Computed values

[r2SCAN+rVV10] free-standing ZrO2 slab (parent phase: non-polar orthorhombic Pbcn, orientation: (111), cation layers: 5), planes indexed using lattice constants 5.0, 5.6, 5.2 Å, after adsorption of 2 H2O on each face of the 48 Å² cell (remark: not checked against measurements; the Pbcn crystal isn't quite a minimum; it may have no barrier to the lower form; only metastable): surface stress along the cell's 7.22 Å edge (positive if tensile) = 1.20 N/m, surface stress perpendicular to the cell's 7.22 Å edge (positive if tensile) = 0.07 N/m, magnitude of the shear surface stress along the cell's 7.22 Å edge = 0.57 N/m